DFT results

Calculations on MgHg2Te3 in Cc (temperature: 300) with DFT (PBEsol) yield a κL along the c axis at room temperature from the phonon BTE with PBEsol of 0.80 W/m·K. Calculations on Ag2BeSiTe4 in I-4 (temperature: 300) with DFT (PBEsol) yield a κL along the c axis at room temperature from the phonon BTE with PBEsol of 1.91 W/m·K.